Simulation summary

compound	symmetry	system	functional	remark	result
HfSiO4	I41/amd, #141	Ti(Hf)-V(Si) pair, charge -3, spin 1/2, about Cs symmetry, nucleus: Hf with 8 O at 2.05 to 2.27 Å, 2.05 Å from the atom with the most spin	r²SCAN on HSE06 geometries	-	Voronoi spin population of the atom -0.005 electrons
antipolar orthorhombic (Pbca) HfO2 with Mg on 6.25% of the cation sites and compensating vacancies on 3.12% of the O sites	-	clamped to the polar phase's (111) plane at +2% biaxial strain, in its own lowest orientation, one quasi-random Hf30Mg2O62 cell	r²SCAN+rVV10	not checked against measurements	shortest axis of the pseudocubic unit cell 5.067 Å; median of the three pseudocubic lattice parameters 5.085 Å; longest edge of the pseudocubic cell 5.248 Å